{"formula": "tetragonal BiZnV", "sg": "I4/mmm", "xc": "PET-MAD-S 1.6 (machine-learned potential)", "lowest optical phonon at the zone centre (negative if imaginary) [cm⁻¹]": 39.05}
{"formula": "monoclinic NbLaPb2O6", "sg": "C2/m", "xc": "SevenNet-l3i5+D3(BJ) (machine-learned potential)", "volume [Å³ per atom]": 15.5}
{"formula": "tetragonal PdNi5", "sg": "P4/mmm", "xc": "EAM (force field)", "volume [Å³ per atom]": 11.6}
{"formula": "tetragonal Al2NiCr", "sg": "P4/mmm", "xc": "SCAN", "density of states within about 0.2 eV of the Fermi level [states/eV per atom]": 0.411, "mean Fermi velocity [10⁵ m/s]": 4.633, "spin polarisation near the Fermi level [%]": -25.03, "largest spin moment on one atom [μB]": 2.530}
{"formula": "orthorhombic MoVB3", "sg": "Amm2", "case": "Amm2 ordering, 56% unlike pairs", "xc": "HSE12s", "remark": "doubtful: it includes the strain energy of another functional's geometry", "energy relative to the C2/m order [meV/atom]": -5.148}
{"formula": "C7H4NiO2S7", "sg": "C2/c", "case": "at 4 GPa", "xc": "r2SCAN+D3(BJ)", "remark": "without LO-TO splitting", "highest zone-center phonon [cm⁻¹]": 3167}
{"formula": "C4H12Br4FeAs", "sg": "F-43m", "case": "at 3 GPa", "xc": "PBEsol+SOC", "magnetic moment [μB per atom]": 0.23}
{"formula": "trigonal Hf2VTiS8", "sg": "P-3m1", "xc": "HSE06+D3(BJ)", "magnetic moment [μB per atom]": 0.08}